Computed values

| Compound | Space group | System | Theory | Remark | Theoretical bandgap energy [eV] | measured |
|---|---|---|---|---|---|---|
| Y3RuSn3Ge2 | P-62m | +0.75% uniaxial strain along [1-100] | HSE06 | - | 0.0 | - |
| CaCrRh2 | P4/mmm | at 6 GPa | PBEsol+SOC | - | 0.0 | - |
| GeBiSbTe4 | Cm | (100) biaxial strain, ε = -1.2% | HSE06 | - | 0.5 | unstrained GeBiSbTe4 (trigonal, R-3m): band gap 0.2 eV |
| SnCd4Se2Te3 | R3m | on the lattice of SnGe4Se2Te3 | HSE06 | - | 0.0 | - |
| HfZrTa4Mo2C6 | Pm | (010) biaxial strain, ε = -0.75% | HSE06 | - | 0.0 | - |
| SnGeO4 | Cmmm | (100) biaxial strain, ε = -1.2% | evGW0@PBEsol | - | 3.4 | - |
| CaGaAsO | P6_3mc | - | LDA | - | 1.4 | - |
| Be2Cd3SSe4 | I-4m2 | (001) in-plane biaxial strain of +3%, no out-of-plane cell relaxation | HSE06 | - | 1.9 | - |
| C11H15AuCl2N2O2 | P1 | - | GW (G0W0 from r2SCAN) | - | 4.0 | - |
| NbB | Pnma | - | LAK | - | 0.0 | NbB (B_f, Cmcm): band gap 0 eV (a metal, no gap) |
| PbMg5S4Se2 | P3m1 | - | PBE0 | - | 2.8 | - |
| V5RuFe4 | P4/mmm | - | MGGAC | doubtful | 0.0 | - |
| MoCrIr6 | P4/mmm | uniaxial strain ∥ [100]: -4.5% | MS-PBEl | - | 0.0 | - |
| Pt3TeS3Se2 | P3m1 | - | r2SCAN+rVV10 | - | 0.0 | - |
| HfTeHI | R3m | - | HSE06+D3 | - | 2.0 | - |
| Pd8AgGe2 | C2/m | - | PBEsol | - | 0.0 | - |
| YPd2Mg3 | P6/mmm | lattice parameters set to YNi2Mg3 values | r2SCAN-L | - | 0.0 | - |
| HfTe3 | P4/nmm | - | PBEsol | - | 0.0 | - |
| NaAu3HfTe4 | P-43m | (001) biaxial strain, ε = +2.4% | r2SCANh | - | 1.2 | - |
| YInOS2 | P4/nmm | - | RS-DDH | - | 2.3 | - |
| Sc2Co2Ge3 | Cmcm | - | PBEsol | - | 0.0 | - |
| KVSe2 | P6_3/mmc | lattice parameters set to KNbSe2 values | GW (G0W0 from PBEsol) | - | 0.5 | - |
| CB4Cl6O | R3m | [0001], [11-20] shear strain component = +3% | PBEsol+D3(BJ) | - | 4.0 | - |
| B2 CoGa | Pm-3m | (111) biaxial strain, ε = -1.5% | HSE06 | - | 0.0 | - |